[r²SCAN+rVV10] α-As2Se3, tungsten replacing arsenic (W_As), 4e position, CN = 3 (Se), average neighbour distance 2.43 Å: shortest W–Se bond length, q = -3 = 2.40 angstrom, off-center distance of the W dopant, charge state -3 = 0.82 angstrom